First-principles data

r²SCAN predicts that the (10$\bar{1}$0) facet of 4H-silicon carbide (8.0 Å film, hydrogen-capped) has an EA of 2.05 eV.
r²SCAN gives the (001) facet of NaFeGe$_{2}$O$_{6}$ pyroxene (10.5 Å film) (remark: not the ground state) an EA of 6.30 eV.
HSE06 gives the (010) facet of monoclinic Mg$_{3}$SSe$_{2}$ (#9) (18.6 Å film) an EA of 2.98 eV.
HSE06 gives the (11$\bar{2}$0) facet of rhombohedral ordered Cd$_{0.5}$Hg$_{0.5}$S$_{0.25}$Te$_{0.75}$ (#160) (9.0 Å film) an EA of 4.01 eV.
optPBE-vdW predicts that the (010) facet of triclinic ordered In$_{0.5}$Al$_{0.5}$As$_{0.25}$Sb$_{0.75}$ (#1) (8.8 Å film) has an EA of 4.05 eV.
HISS predicts that the (001) facet of monoclinic NaCdSbS$_{3}$ (#15) (16.5 Å film) has an EA of 2.48 eV.
WC gives the (11$\bar{2}$0) facet of hexagonal lanthanum lutetium oxide (#194) (7.6 Å film) (remark: doubtful: the pseudopotential, basis or grid may have caused an error) an EA of 1.29 eV.
r2SCAN+D3(BJ) gives a sheet of CuV2F12 (P-1) (2 layers) an EA of 7.06 eV.
N12-SX predicts that the (010) surface of Bi2S2Se (Immm) (8.3 Å film) has an EA of 4.19 eV.
r²SCAN gives the (101) facet of tetragonal tricalcium aluminate (#139) (3.6 Å film) an EA of 1.92 eV.
r2SCAN+D3(BJ) predicts that the (110) facet of monoclinic K$_{2}$RuBr$_{6}$ (#12) (11.7 Å film) has an EA of 5.57 eV.
PBEsol gives the (110) surface of In2SbBi (I-42d) (4.7 Å film) an EA of 3.72 eV.
TM gives the (010) surface of MgPb2SnSe4 (C2/m) (10.4 Å film) an EA of 4.09 eV.
WC predicts that the (001) facet of anticotunnite lithia (8.7 Å film) has an EA of 1.08 eV.
PBEsol predicts that the (100) facet of orthorhombic SrCaMgAsSb (#36) (9.0 Å film) has an EA of 3.06 eV.
r²SCAN predicts that the (11-20) surface of ScAlN2 (P3m1) (6.6 Å film) has an EA of 1.91 eV.
r²SCAN predicts that the (100) surface of In2GaPSb2 (I-4m2) (10.9 Å film) has an EA of 4.01 eV.
HSE12+SOC predicts that the (100) facet of tetragonal SnGe$_{2}$ (#119) (4.2 Å film, hydrogen-capped) (remark: doubtful: this k-mesh is coarse for a metal) has an EA of 3.25 eV.
HSEsol predicts that the (10$\bar{1}$0) facet of trigonal MgCd$_{2}$Se$_{3}$ (#164) (13.7 Å film) has an EA of 4.97 eV.
HSE06@PBE predicts that a two-dimensional structure of tin(IV) selenide has an EA of 5.02 eV.
r²SCAN predicts that the (110) facet of B3 lithium chloride (15.4 Å film) has an EA of 1.26 eV.
HLE16 predicts that the (11-20) surface of SrZn2P2 (P-3m1) (8.1 Å film) has an EA of 2.75 eV.
r²SCAN gives a two-dimensional structure of SbGaSe$_{2}$Te (remark: doubtful) an EA of 4.94 eV.
HSE06 gives the (110) facet of beta-barium hexafluorozirconate (9.5 Å film) an EA of 1.26 eV.
optB88-vdW gives the (010) facet of monoclinic iron(II) pyrophosphate (#12) (12.0 Å film) an EA of 4.40 eV.
r²SCAN predicts that the (001) facet of monoclinic IrBiO$_{4}$ (#14) (3.7 Å film) has an EA of 4.66 eV.
HSE06 gives the (010) surface of ScPdP (Pnma) (7.6 Å film) an EA of 3.62 eV.
HSE12s gives the (11$\bar{2}$0) facet of trigonal ordered In$_{0.5}$Al$_{1.5}$NAs (#156) (9.1 Å film) (remark: doubtful: this k-mesh is coarse for a metal) an EA of 4.29 eV.
HSE06 predicts that the (100) surface of BaAlSiF (P4/nmm) (8.4 Å film) has an EA of 3.07 eV.
optB86b-vdW gives the (100) facet of orthorhombic germania (#62) (9.7 Å film) an EA of 4.33 eV.
r²SCAN predicts that the (100) facet of monoclinic gallium tantalate (#12) (18.0 Å film) has an EA of 2.68 eV.
r2SCAN+rVV10 predicts that the (10$\bar{1}$1) facet of trigonal BaBi$_{2}$O$_{6}$ (#162) (3.7 Å film) has an EA of 5.11 eV.